Simulation summary

formula, symmetry, case, theory, remark, Ω_rel for q = +2 with E_F at the valence-band maximum [Å3], "relaxation volume of the defect with charge +2, electron chemical potential at the CBM [Å3]"
InGaZnO4 (indium gallium zinc oxide), #10, "Re(Ga), cation-ordered structure, lowest-energy configuration for each charge state", DD-r²SCAN, not checked against measurements, 10.7, 18.1